Computed values

At the PBEsol on HSE06 geometries level, a phosphorus-site vacancy in GaP (charge -2, spin 1/2, about C2 symmetry, nucleus: P with 4 Ga at 2.34 to 2.39 Å, 4.49 Å from the atom with the most spin, mean of 2 alike) (remark: this charge is never the stable one; the isotropic part lacks core polarization; in a test radical the isotropic part was over 25% off the all-electron value) shows a ³¹P Fermi contact hyperfine constant of 60.7 MHz and a dipolar ³¹P hyperfine coupling T (A∥ = A_iso + 2T) of 7.66 MHz.
At the PBEsol on HSE06 geometries level, an indium-site vacancy in InP (charge -1, spin 1, about C2v symmetry, nucleus: P with 4 In at 2.56 to 2.57 Å, 4.09 Å from the atom with the most spin, mean of 4 alike) (remark: a lower, rearranged state exists; the ground state is unsure; the isotropic part lacks core polarization; in a test radical the isotropic part was over 25% off the all-electron value) shows a ³¹P Fermi contact hyperfine constant of 14.3 MHz and a dipolar ³¹P hyperfine coupling T (A∥ = A_iso + 2T) of 8.41 MHz.
At the DD-PBE0 on HSE06 geometries level, the fluorine-phosphorus pair (F_O–P_Si) in α-quartz SiO2 (space group P3221) (charge -1, spin 1/2, about C1 symmetry, nucleus: P with 3 O at 1.62 to 1.74 Å and 1 Si at 2.47 Å, part of the defect and with the most spin) (remark: this charge is never the stable one; the isotropic part lacks core polarization) shows a ³¹P Fermi contact hyperfine constant of 835 MHz and a dipolar ³¹P hyperfine coupling T (A∥ = A_iso + 2T) of 127 MHz.
According to r²SCAN on HSE06 geometries, B on Si's site next to P on Si's site in β-Si3N4 (space group P63/m) (charge -1, spin 1/2, about C1 symmetry, nucleus: P with 4 N at 1.67 to 1.79 Å, part of the defect and with the most spin) (remark: this charge is never the stable one; the isotropic part lacks core polarization) has a ³¹P Fermi contact hyperfine constant of 812 MHz and a dipolar ³¹P hyperfine coupling T (A∥ = A_iso + 2T) of 113 MHz.
At the HSE06 level, oxygen-site phosphorus in MgO (charge +2, spin 1/2, about C2 symmetry, nucleus: P with 1 O at 1.74 Å and 4 Mg at 2.24 to 2.41 Å, part of the defect and with the most spin) (remark: this charge is never the stable one; the isotropic part lacks core polarization) shows a ³¹P Fermi contact hyperfine constant of 81.2 MHz and a dipolar ³¹P hyperfine coupling T (A∥ = A_iso + 2T) of 264 MHz.